Calculated properties

Ir diffusing by the vacancy mechanism in TaN in P-6m2, No. 187 (substituting for N, as a complex with a vacant N site) was studied in r2SCAN meta-GGA (remark: not checked against measurements; activation energies built on it missed their lab check), where its migration barrier (within the (001) plane) equals 4.12 eV, its upper bound on the migration barrier (in all three dimensions) equals 4.57 eV and its top of the highest hop in which the guest moves (above the lowest guest-vacancy pair) equals 4.12 eV.
the wet-etch step in which aqueous HF₂⁻ cleaves SiH₂(OH)-H at the Si-H bond (3 extra explicit H2O, [etchant] = 1 M, associative pathway) was studied in PBE0-D3(BJ)/SMD//B3LYP-D4 (remark: this method missed its lab check), where its Gibbs energy of the reactant complex relative to the separated reactants (25 °C) equals 16.8 kJ/mol, its Gibbs energy of the first transition state relative to the separated reactants (Si-F forms, 25 °C) equals 42.8 kJ/mol, its Gibbs energy of the intermediate relative to the separated reactants (adduct, 25 °C) equals 29.2 kJ/mol, its Gibbs energy of the second transition state relative to the separated reactants (Si-H breaks and H transfer, 25 °C) equals 50.3 kJ/mol and its Gibbs energy of the product complex relative to the separated reactants (25 °C) equals -76.6 kJ/mol.
The etch step *OH + *OH → *O + H2O(g) (H2O forming from OH and a neighbouring OH; once the site has reacted with 2 HCl) on bare a-Al₂O₃ (initial bond lengths at the reacting O: O–H 0.97, O–Al 1.85, 1.88 and 2.40 Å, cleaved bond 0.97 Å, 1.11 nm² supercell) was studied in rev-vdW-DF2//r²SCAN+rVV10 (remark: not checked against measurements; includes a rearrangement after desorption; one patch of a glass that a learned potential made), where its desorption energy of the gaseous product equals 0.84 eV.
Within HSE06 hybrid DFT, wurtzite GaN with 4.17% Be and 4.17% Ge on the cation sublattice (cell and ions relaxed to zero stress, one Ga₄₄Be₂Ge₂N₄₈ SQS cell, single ferroelectric domain) (remark: not checked against measurements) is found to have an elastic constant C11 of 369 GPa, an elastic constant C12 of 132 GPa, an elastic constant C13 of 96 GPa, an elastic constant C33 of 402 GPa and an elastic constant C44 of 101 GPa.
Within PBEsol+SOC + Landauer transport, Zn at the Σ3 (112) symmetric tilt boundary with a [1-10] tilt axis in fcc iridium (substitutional at Ir site, 2.76 solute atoms/nm²) (remark: the same calculation in r2SCAN missed its lab check on pure metals' clean boundaries; may not be converged) is found to have a specific resistance added to the clean boundary's of 0.21 fΩ m², a specific resistance of 0.811 fΩ m², a mean electron reflection probability of 60.7 % and a Landauer conductance per area of 0.7476 ×10¹⁵ S/m².
An O atom (bonded to 3 In and 1 Zn; 2.90 Å from the defect) at an O vacancy with one H 4.0 Å away (charge -1; as H on metal; the missing O was bonded to 2 In and 2 Zn; the metals nearest to the vacant site are Ga at 1.6 Å, In at 1.6 Å, Zn at 2.1 Å, Ga at 3.2 Å and Zn at 3.4 Å) in non-crystalline In–Ga–Zn oxide with [In]:[Ga]:[Zn] = 3:1:1 was studied in HSE06 on r²SCAN geometries (remark: such values missed their lab check; a learned potential made the glass; it may ionize in a larger cell; metals trap two of the electrons, and in HSE06 such forms are almost never as stable as charge +1), where its quadrupole coupling C_Q of ¹⁷O equals -2.52 MHz.
the homogeneous gas reaction SiHCl₃ + O → SiCl₃ + OH (abstraction by O) was studied in transition-state theory with Eckart tunneling on ωB97M-V//ωB97X-D3(BJ), where its log10 of the rate constant in cm³ molecule⁻¹ s⁻¹ (100 °C, high-pressure limit) equals -12.9, its log10 of the rate constant in cm³ molecule⁻¹ s⁻¹ (200 °C, high-pressure limit) equals -12.6, its log10 of the rate constant in cm³ molecule⁻¹ s⁻¹ (300 °C, high-pressure limit) equals -12.5 and its log10 of the rate constant in cm³ molecule⁻¹ s⁻¹ (400 °C, high-pressure limit) equals -12.3.
Si at the In position (Si_In) in InN (q = +1) was studied in r²SCAN + T-matrix (remark: not checked against measurements; the defect's scattering is probably a little low; a charged defect's resonance can depend on the cell's size), where its lowest resonant phonon-scattering frequency (sharp or broad, from the scattering phase shifts) equals 4.7 THz.
A neutral Te atom on Si's site in clean Si(001)-2×1 terminated by a monolayer of P (2.36 nm² supercell) was studied in r²SCAN+rVV10 (remark: this method missed its lab check), where its segregation energy from the ninth atomic layer to the second atomic layer (negative if favourable) equals -1.25 eV, its segregation energy from the ninth atomic layer to the third atomic layer (between the dimer rows) (negative if favourable) equals -0.32 eV, its segregation energy from the ninth atomic layer to the third atomic layer (under a dimer row) (negative if favourable) equals 0.00 eV, its segregation energy from the ninth atomic layer to the fourth atomic layer (under a dimer row) (negative if favourable) equals 0.12 eV and its segregation energy from the ninth atomic layer to the sixth atomic layer (negative if favourable) equals -0.02 eV.
Al on Zr's site next to La on Zr's site in HfZrO4 in Pc (polar orthorhombic phase, Hf and Zr in alternate (001) planes, charge -1, spin 1/2, about C1 symmetry, nucleus: Zr with 7 O at 2.06 to 2.22 Å, 2.15 Å from the atom with the most spin) was studied in r²SCAN on HSE06 geometries (remark: this charge is never the stable one), where its quadrupole coupling eQVzz/h of ⁹¹Zr equals -15.6 MHz and its net spin on the atom (in its Voronoi cell) equals -0.008 electrons.
A C atom (bonded to 3 H and Si; one of 6 alike) of intact adsorbed SiMe3(NHSiMe3) on clean NiSi(010) surface (indexed in Pnma with b as the shortest axis) (at a coverage of 0.44/nm²) was studied in r²SCAN on r²SCAN+rVV10 geometries (remark: the thin slab distorts; the surface is metastable, as it has a lower form; at best metastable, as a reacted form is lower), where its Bader charge of C (ground state) equals -0.78 e, its Bader charge of C (with the core hole, counting its charge) equals -1.46 e, its adsorbate's gain of Bader electrons with the core hole (which overstates the charge transfer) equals 0.32 and its range of the initial-state C 1s shifts over the like atoms (highest less lowest) equals 0.16 eV.
Interstitial S (Sᵢ) in ZrSi₂ in Cmcm, No. 63 (energetically most favorable site, S supplied by H₂S precursor, H₂ given off) was studied in r²SCAN+rVV10 on rescaled r²SCAN geometries (remark: not checked against measurements), where its solution energy (without zero-point energy) equals 3.23 eV and its solution energy (with zero-point energy from r2SCAN) equals 3.13 eV.